We ran DFT-LDA on monoclinic VNbHfN$_3$ [Cm, No. 8] (remark: doubtful: it includes the strain energy of another functional's geometry) and found that its heat of formation is -1.54 eV/atom.
We ran r²SCAN+D3(BJ)+SOC on orthorhombic Al$_3$GaN$_2$As$_2$ [Cmm2, No. 35] and found that its volume is 15.6 Å³/atom.